## MgCdO2 (space group P4/mmm)
GGA-PBEsol results
alloy formation enthalpy from the Fm-3m parent compounds MgO and CdO: 137.7 meV/atom

## Mg3CdO4 (space group Pm-3m)
PBE+D3(BJ) results
remark: doubtful: it includes the strain energy of another functional's geometry
alloy formation enthalpy from the Fm-3m parent compounds MgO and CdO: 132.5 meV/atom